DFT results

r2SCAN gives a mercury-on-boron substitution (Hg(B)) (site 1 of 4) in trigonal AlB4Ga3N8 (P3m1, no. 156) (25% Hg) a length of lattice vector a of 2.945 angstrom, a unit-cell edge length c of 20.51 angstrom, a mean dopant-site bond length (CN = 4) of 2.283 angstrom and a relative change in volume per atom of 13.35 %.

r2SCAN gives a rhodium-on-germanium substitution (Rh(Ge)) in rhombohedral germanium(II) telluride (1 in 16) a length of lattice vector a of 4.162 angstrom, a unit-cell edge length c of 10.70 angstrom, a mean dopant-site bond length (CN = 6) of 2.808 angstrom and a relative change in volume per atom of -4.771 %.

PBEsol gives an iron-on-platinum substitution (Fe(Pt)) in hexagonal Pt2Sn3 (P63/mmc, no. 194) (8.33% Fe) a length of lattice vector a of 4.337 angstrom, a unit-cell edge length c of 12.96 angstrom, a mean dopant-site bond length (CN = 8) of 2.687 angstrom and a relative change in volume per atom of -1.126 %.

r2SCAN gives MgY2CoC (P4/mmm) a length of lattice vector a of 5.081 angstrom and a unit-cell edge length c of 3.652 angstrom.